First-principles data

* Y3Au4Ga2 in C2/m, no. 12: DFT-r2SCAN Drude plasma energy ħΩ_p 4.20 eV, RMS Fermi velocity 5.54 ×10⁵ m/s, product of electrical resistivity ρ and carrier mean free path λ 16.6 ×10⁻¹⁶ Ω m², plasma frequency along the direction where it is lowest 3.48 eV, largest principal plasma frequency 4.64 eV, ρλ product along the best axis 14.1 ×10⁻¹⁶ Ω m²
* TlTi5Se8 in C2/m, no. 12: DFT-r2SCAN 6s orbital population per Tl atom (occupied states) 1.9, centre of gravity of the occupied Tl 6s states with respect to the Fermi energy -5.93 eV, 6p orbital population per Tl atom (occupied states) 0.9, 3d orbital population per Ti atom (occupied states) 2.8, centre of gravity of the occupied Ti 3d states with respect to the Fermi energy -2.66 eV, 4p orbital population per Se atom (occupied states) 4.6
* ordered Ba0.5Sr0.5RuO4 in R-3, no. 148: DFT-r2SCAN Néel transition temperature 10 K, mean-field transition temperature T_MF 13 K, θ_CW -1.9 K, magnon bandwidth W 4.9 meV, speed of the fastest magnons 1.2 km s⁻¹
* C8H20Br4N2Pb in P2_1/c, no. 14: r2SCAN shifted to the HSE06 gap+SOC static refractive index n(0) 1.83, high-frequency dielectric constant 3.37, refractive index at 589 nm 1.93, Δn (long-wavelength limit) 0.044, double refraction for 589 nm light 0.083, direct absorption edge (α = 1 μm⁻¹) 2.54 eV
* Au3Sn in I4/mmm, no. 139: DFT-r2SCAN DOS(E_F) (with SOC) 0.25 per eV per atom
* BiCdSe2Br in Pnma, no. 62: r2SCAN+rVV10 electron m* (∥ b) 0.16 m_e, electron effective mass along a 0.38 m_e, effective electron mass in the c direction 2.3 m_e
* BaMg2PdGa in P4/mmm, no. 123: DFT-r2SCAN site-projected magnetic moment of Ba 0.17 Bohr magnetons, site-projected magnetic moment of Pd 0.10 Bohr magnetons, site-projected magnetic moment of Ga 0.03 Bohr magnetons
* Y6SbTe5 in C2/m, no. 12: r2SCAN+rVV10 bulk resistivity times mean free path along the axis where the product is largest 18.7 ×10⁻¹⁶ Ω m²
* Rb3Ag2HAs4O14 in P-1, no. 2: DFT-r2SCAN DOS effective mass m_d* of the conduction band 10 m_e, 300 K effective density of conduction-band states N_C 8.4e+20 cm⁻³, energy offset of the next same-spin conduction band 0.00 eV, m_h* 4.8 m_e, m_dh* 12 m_e, valence band effective density of states N_v at room temperature 1e+21 cm⁻³
* Ca2Br3Cl in P-3m1: r2SCAN+rVV10 effective mass of electrons 1.00 m_e
* TaMoB2 in Amm2, no. 38: DFT-r2SCAN imaginary part of the dielectric constant due to interband transitions at 0.5 eV 33, imaginary part of the dielectric constant due to interband transitions at 0.75 eV 35, imaginary part of the dielectric constant due to interband transitions at 1 eV 32, imaginary part of the dielectric constant due to interband transitions at 1.25 eV 26, imaginary part of the dielectric constant due to interband transitions at 1.5 eV 27, imaginary part of the dielectric constant due to interband transitions at 2 eV 17
* CrPd3Au4 in Immm, no. 71: DFT-r2SCAN mean atomic volume 16.2 Å^3/atom